{"compound": "bare AlN(10-10)", "system": "N atom (in C6H18N3Ti; bonded to 2 C and Ti) of the adsorbed product of the step Ti(NMe2)4 → Ti(NMe2)3* + NMe2*, coverage 1.08 per nm²", "method": "HSE06 ΔSCF on r2SCAN+rVV10 geometries", "remark": "not checked against measurements; the product may have lower forms", "core-level N 1s binding-energy shift (relative to N bonded to 2 C and Ti in gaseous Ti(NMe2)4) [eV]": 0.09}
{"compound": "dissociation step *W(CH₃)(CH) → *W(CH₃) + *CH on the (110) facet of W", "method": "rev-vdW-DF2", "W-C distance in the transition state (breaking bond) [Å]": 4.16, "magnitude of the transition state's imaginary frequency (rigid slab) [cm-1]": 154, "net Bader charge on the adsorbate in the transition state [e]": -0.93, "zero-point correction to the forward barrier [eV]": 0.00}
{"compound": "reaction Ir(acac)(CO)2* + O* → Ir(acac)(CO)* + CO2* on Ir(100)", "system": "acac: acetylacetonate", "method": "optB88-vdW//rev-vdW-DF2", "remark": "the same calculation in rev-vdW-DF2 missed its lab check; only an estimate, as no saddle converged", "activation barrier from the separately adsorbed reactants [eV]": 1.17}
{"compound": "initially clean GaAs(110) after adsorption of 8.9 F atoms per nm²", "system": "removal of one surface atom as GaF2(g), lateral cell area of 1.35 nm²", "method": "RPBE//r2SCAN+rVV10", "remark": "not checked against measurements; a rebuilt layer, which a real surface needn't reach; an upper bound", "removal energy (at the easiest site found, with any ligands taken from the surface) [eV]": 2.51}
{"compound": "TiAlN2", "space_group": "I41/amd", "system": "He migration by the interstitial mechanism, in the fastest direction, along [001], under 1 bar of He, as if the solution stayed dilute and no compound formed", "method": "RPBE + harmonic transition-state theory on rescaled r2SCAN geometries and vibrations", "remark": "not checked against measurements", "log10 of the permeability in atoms/(m s) (100 °C)": -58.1, "log10 of the permeability in atoms/(m s) (400 °C)": -25.1, "log10 of the permeability in atoms/(m s) (800 °C)": -9.8}
{"compound": "cuprous iodide (CuI)", "space_group": "F4̄3m", "system": "under (111)[11̄0] shear, all other stress components relaxed", "method": "DFT (r2SCAN)", "true shear stress (at 42% shear strain) [GPa]": 2.68, "true shear stress (at 43.8% shear strain) [GPa]": 2.66}
{"compound": "reaction of surface-bound Mo(NH₂)I₂ with one hydrogen adatom that leaves Mo(NH₂)I and HI adsorbed on the Mo/N-terminated (001) face of beta-phase Mo₂N", "method": "rev-vdW-DF2", "remark": "this method missed its lab check; the program warned about an electronic state; no saddle, and the path may rise further", "energy of the proposed path's top above the separately adsorbed reactants [eV]": 1.94}
{"compound": "4H-carborundum", "system": "Ti in an interstitial position, 4H, q = +4", "method": "DFT (r2SCAN)", "Bader charge of C (mean over 3 atoms 2.0 Å from the defect's centre) [e]": -2.41, "Bader charge of Si (mean over 3 atoms 2.3 Å from the defect's centre) [e]": 2.62, "Bader charge of C (mean over 3 atoms 2.4 Å from the defect's centre) [e]": -2.63, "Bader charge of Si (mean over 3 atoms 2.5 Å from the defect's centre) [e]": 2.66, "Bader charge of C (mean over 3 atoms 3.7 Å from the defect's centre) [e]": -2.72}
{"compound": "C3≡Si• dangling bond near the SiO₂/4H-SiC(11̄00) interface", "system": "0.2 Å into the 4H-SiC from interface 1, total charge 0, reaction: Si• + HF → Si-F + H", "method": "r2SCAN + transition-state theory with a kT/h prefactor", "remark": "one path at one site in one model; the released atom ends up bonded, not free; a higher saddle may be missing; the products have a lower arrangement; not checked against measurements", "log10 of the zero-point-corrected reverse rate per second (at 125 °C)": 2.3, "log10 of the zero-point-corrected reverse rate per second (at 400 °C)": 6.9}
{"compound": "shorted capacitor of polar (Pca21) ZrO2 (001) on Ti-ended TiN(111) and under Mo(110)", "system": "8 cation planes thick, rock-salt TiN and bcc Mo strained to fit the film, abrupt single-domain model, polarization counted from cubic fluorite, polarized away from the top interface", "method": "PBEsol with a finer k-mesh on r2SCAN+rVV10 geometries", "remark": "the same calculation in HSE06 missed its lab check; a band edge is near the Fermi level in r2SCAN+rVV10, so carriers may spill into the film; electrons in the film probably pin an interface's barrier", "electron barrier (interface that the polarization points away from) [eV]": 1.13, "electron barrier (interface that the polarization points toward) [eV]": 0.21, "hole barrier (interface that the polarization points away from) [eV]": 2.73, "hole barrier (interface that the polarization points toward) [eV]": 3.66}
{"compound": "interstitial H atom near the interface of Si₃N₄ with GaN(11̄00)", "system": "2.2 Å into GaN from interface 2, charge +1 configuration bonded to 1 N, charge -1 configuration bonded to 3 Ga", "method": "hybrid DFT (HSE06)", "remark": "one site in one model; its rebonding leaves an atom further out short of a bond; this method missed its lab check", "transition level above valence band of GaN (+1/-1) [eV]": 3.00, "transition level below conduction band of GaN (+1/-1) [eV]": 0.21, "transition level above valence band of amorphous Si3N4 (+1/-1) [eV]": 2.00, "transition level below conduction band of amorphous Si3N4 (+1/-1) [eV]": 2.44}
{"compound": "interstitial nitrogen near the interface of SiO₂ on Si₃N₄", "system": "depth 1.1 Å in amorphous SiO₂ measured from interface 2, bonds to 1 N and 1 Si in the +1 charge state and to 3 Si in the -3 state", "method": "hybrid DFT (HSE06)", "remark": "one site in one model; includes a wider rearrangement of the stack; the defect moves or rebonds away from this site; not converged with the cell's size; an unsure charge correction; this method missed its lab check", "effective correlation energy U (charge -2) [eV]": -1.20}
{"compound": "clean Mo(110) surface", "system": "band of the symmetric Si-C stretch of CH3 bonded to Mo and Si (one mode per cell) at the reacting site after the step SiHMe3 → SiMe3* + H*, lateral cell size 1.1 nm²", "method": "DFT (PBEsol)", "remark": "such values missed their lab check in r2SCAN+rVV10; the product may have lower forms", "harmonic wavenumber [cm-1]": 584}
{"compound": "fragmentation of adsorbed SiH₃N(CH₃)₂ into adsorbed SiH₂N(CH₃)₂ and one hydrogen adatom on the Si-terminated (111) face of C54 TiSi₂ precovered with iodine at an areal density of 5.9 atoms/nm²", "system": "simulation cell of 1.36 nm² in the surface plane", "method": "r2SCAN+rVV10//rev-vdW-DF2", "remark": "the same calculation in rev-vdW-DF2 missed its lab check on clean surfaces' barriers; the layer has a lower arrangement that the search missed; the saddle has no imaginary mode on a rigid slab; the surface itself rearranges; any barrier to entering the layer is left out", "energy of the transition state relative to the gas-phase reactant [eV]": 0.31}
{"compound": "hafnon (hafnium orthosilicate)", "system": "Mn substituting for Hf, charge +1, spin 2, about Cs symmetry, nucleus: Si with 4 O at 1.59 to 1.64 Å, 2.64 Å from the atom with the most spin", "method": "PBEsol on HSE06 geometries", "remark": "the ground state is unsure; the isotropic part lacks core polarization", "isotropic ²⁹Si hyperfine coupling a [MHz]": -3.36, "axial ²⁹Si hyperfine coupling b (A∥ = a + 2b) [MHz]": -0.76}
{"compound": "Al(CH₃CH(CH₂)CH₃)3Cl* → Al(CH₃CH(CH₂)CH₃)3* + Cl* on the Al/Cu-terminated η2-CuAl(001) surface (axis setting b < c < a)", "method": "harmonic transition-state theory on optB88-vdW//rev-vdW-DF2", "remark": "the same calculation in rev-vdW-DF2 missed its lab check on barriers", "log10 of the forward rate constant in s⁻¹ (200 °C)": 6.9, "log10 of the forward rate constant in s⁻¹ (300 °C)": 8.0, "log10 of the forward rate constant in s⁻¹ (400 °C)": 8.8}